Simulation summary

When substitutional potassium on an tantalum site in a-Ta₃₉Al₁₄N₄₇ (site-averaged) is calculated with r2SCAN (remark: not checked against measurements; a learned potential made the glass; other atoms move most in some hops; some hops don't start from their lowest state; sites were chosen for an easy hop of the host's atom), the E_m into a neighbouring V_Ta is 0.52 eV.